Simulation summary

Zr3Co2RuSb3 in I-4m2 by LDA -> density 8.51 g/cm³, states at Fermi level 0.87 per eV per atom